Q: What does ωB97M-V//r2SCAN+rVV10 give for pyridine adsorbed on Si0.5Ge0.5(100)-(2×1), with one Cl on each dimer atom (adsorbed without dissociation, 0.82/nm²) (remark: not checked against measurements; one random arrangement of the alloy; a bond of the surface opens)?
A: The adsorption energy E_ads (negative = exothermic) is -0.68 eV.

Task: estimate the HSE06 ΔSCF on r2SCAN geometries result for an In atom (with a share of the trapped electrons; neighbours O at 2.15, 2.17, 2.19 and 2.36 Å; nearest metal In at 3.11 Å; 3.06 Å from the defect) at interstitial H (charge -1; as a hydroxyl; nearest metals Zn at 2.4 Å, In at 2.6 Å, In at 2.7 Å, In at 2.7 Å and In at 2.8 Å) in amorphous 5:1:3 indium-gallium-zinc oxide (remark: not checked against measurements; a learned potential made the glass; it may ionize in a larger cell; metals trap two of the electrons, and in HSE06 such forms are almost never as stable as charge +1; without the cell's charged background, about 0.2 eV higher per unit of positive charge).
Answer: In 3d chemical shift in binding energy, referenced to the average of all In sites in the defect-free film -0.71 eV

Task: estimate the r2SCAN result for a Ga atom (with a share of the trapped electrons; neighbours O at 1.88, 1.88 and 1.93 Å; nearest metal In at 2.64 Å; 2.56 Å from the defect) at interstitial H (charge -1; as a hydroxyl; nearest metals Zn at 2.4 Å, Zn at 2.4 Å, In at 2.5 Å, Ga at 2.6 Å and In at 2.6 Å) in amorphous InGaZnO4 (cooled at 270 K/ps) (remark: a learned potential made the glass; metals trap two of the electrons, and in HSE06 such forms are almost never as stable as charge +1).
Answer: additional s electron count in the atom's sphere compared with its defect-free value 0.07

Q: What does DD-PBE0 on HSE06 geometries give for N_Si–Au_Si in diamond cubic Si (charge -1, spin 1/2, about Cs symmetry, nucleus: Si with 3 Si at 2.31 to 2.35 Å and 1 Au at 2.38 Å, 2.38 Å from the atom with the most spin, mean of 2 alike)?
A: The site spin magnetisation (Voronoi-cell integration) is 0.171 electrons.

Task: estimate the DD-r2SCAN result for interstitial Rh in 4H-SiC (space group P63mc) (net spin 2 μB at charge +1 and 1 μB at charge 0, in a metastable form at charge 0) (remark: the spin is unsure).
Answer: transition level ε(+1/0) measured from the VBM 1.57 eV and transition level ε(+1/0) measured down from the CBM 1.93 eV

Q: What does transition-state theory on r2SCAN+rVV10 give for the reaction MoCl5 → MoCl4* + Cl* at a full inhibitor layer of acetylacetone (enol) (bound by Hacac + OH* → C5H7O2* + H2O; 2.8 per nm²) on w-CoO(0001) with a bridging OH density of 5.7 × 10¹⁴ cm⁻² (Co native oxide model) (surface cell area 1.40 nm², p = 10 Pa) (remark: not checked against measurements; a higher saddle may lie on the way; from a constrained structure, not a true saddle; its electronic state is in doubt; with estimated vibrations)?
A: The Arrhenius activation energy Ea with the adsorbed state as initial state, T = 400 °C is 0.66 eV, the log10(ν / s⁻¹) of the reaction out of the adsorbed state at 400 °C is 13.2, the log10 of the first-order rate constant for reaction of the adsorbed species, in s⁻¹, at 400 °C is 8.3 and the log10 of the one-way (forward) rate per site in s⁻¹ at 400 °C, with no reverse reaction is 4.1.

Q: What does PBE0-D3(BJ)//ωB97X-D3(BJ) give for the gas-phase dissociative ionization e⁻ + AlClBr2 → AlBr2 + Cl⁺ + 2 e⁻ (remark: not checked against measurements)?
A: The thermodynamic threshold energy at 0 K is 17.72 eV.

Task: estimate the r2SCAN result for an O atom (bonded to 4 Zn; 2.51 Å from the defect) at an O vacancy holding two H (charge 0; as two H on metals; the missing O was bonded to 1 Ga and 3 Zn; nearest metals Ga at 1.9 Å, Zn at 2.0 Å, Zn at 2.0 Å, Zn at 2.3 Å and Ga at 3.4 Å) in amorphous 1:3:6 indium-gallium-zinc oxide (remark: such values missed their lab check; a learned potential made the glass).
Answer: ¹⁷O C_Q -3.06 MHz and quadrupole asymmetry parameter η 0.51